crystal  space group  case  experimental value  functional  remark  result
Ga6P2AsSb3  #156  -  -  DFT (PBEsol)  doubtful  stiffness matrix element C44 32.65 GPa; VRH Poisson's ratio 0.249; empirical-model Hv 5.621 GPa; aggregate compressional wave velocity VP 4.643 km s⁻¹; transverse wave speed cT in a polycrystalline solid 2.684 km s⁻¹; Debye temperature from elastic constants 304.8 K
Sr2ZrRuO6  P4/mmm  -  -  SevenNet-0 (machine-learned potential)  -  stiffness matrix element C44 53.99 GPa; VRH Poisson's ratio 0.310; aggregate compressional wave velocity VP 6.588 km s⁻¹; transverse wave speed cT in a polycrystalline solid 3.457 km s⁻¹; Debye temperature from elastic constants 480.8 K
Ga4PAsSb2  #82  -  -  MACE-MPA-0 (machine-learned potential)  -  stiffness matrix element C44 43.53 GPa; VRH Poisson's ratio 0.268; empirical-model Hv 4.682 GPa; aggregate compressional wave velocity VP 4.380 km s⁻¹; transverse wave speed cT in a polycrystalline solid 2.466 km s⁻¹; Debye temperature from elastic constants 277.2 K
GaAlBaO3F2  #190  -  -  SevenNet-l3i5 (machine-learned potential)  -  stiffness matrix element C44 55.64 GPa; VRH Poisson's ratio 0.299; aggregate compressional wave velocity VP 5.388 km s⁻¹; transverse wave speed cT in a polycrystalline solid 2.886 km s⁻¹; Debye temperature from elastic constants 401.7 K
fcc Ir  -  -  C44 256 GPa (fcc, 298 K)  DFT (PBE)  -  stiffness matrix element C44 269.2 GPa
AlW2Nb  #225  -  -  DFT (PBE)  -  stiffness matrix element C44 114.8 GPa; orientationally averaged unscreened plasma frequency 5.710 eV; mean ρ0 × λ over crystal directions 7.332 10⁻¹⁶ Ω m²; VRH Poisson's ratio 0.400
Ge  Pm-3m  at 10 GPa  -  DFT (PBEsol)  -  stiffness matrix element C44 9.12 GPa
Al2LuLaO6  #123  -  -  MACE-MPA-0 (machine-learned potential)  -  stiffness matrix element C44 134.2 GPa
TaFeBa2O6  #123  -  -  MACE-MPA-0 (machine-learned potential)  not the ground state  stiffness matrix element C44 84.40 GPa; VRH Poisson's ratio 0.260; aggregate compressional wave velocity VP 5.869 km s⁻¹; transverse wave speed cT in a polycrystalline solid 3.344 km s⁻¹; Debye temperature from elastic constants 459.7 K
CdYKN2  #115  -  -  PET-MAD-S 1.6 (machine-learned potential)  -  stiffness matrix element C44 5.26 GPa; VRH Poisson's ratio 0.294
Cu2LaSi  #166  -  -  PET-OMat-S (machine-learned potential)  -  stiffness matrix element C44 29.01 GPa; VRH Poisson's ratio 0.311; aggregate compressional wave velocity VP 4.519 km s⁻¹; transverse wave speed cT in a polycrystalline solid 2.367 km s⁻¹; Debye temperature from elastic constants 297.6 K
CsCl-type AlNi  -  -  C44 113 GPa (β2 (CsCl type), single crystal, 298 K), Poisson's ratio 0.313 (298 K)  DFT (PBE)  -  stiffness matrix element C44 117.8 GPa; VRH Poisson's ratio 0.307; aggregate compressional wave velocity VP 6.576 km s⁻¹; transverse wave speed cT in a polycrystalline solid 3.470 km s⁻¹; Debye temperature from elastic constants 502.9 K